| Crystal | Space group | System | Theory | Electronic density of states at the Fermi energy, N(E_F) [states/(eV atom)] |
|---|---|---|---|---|
| HfSi₂ | Cmcm | freestanding 2.43-nm-thick (010)-oriented thin film, atomic layers: 16, termination: Si on Hf (both surfaces), as-cut outer layer spacing: 2.10 Å | r2SCAN meta-GGA | 0.262 |